First-principles data

| Compound | Symmetry | Case | Theory | Result |
|---|---|---|---|---|
| CaRu2As2 | I4/mmm | - | DFT (r2SCAN) | volume 18.1 Å³/atom |
| K3BSe3 | P21/m | (11-1) surface | r2SCAN+rVV10 | surface formation energy 0.30 J m-2 |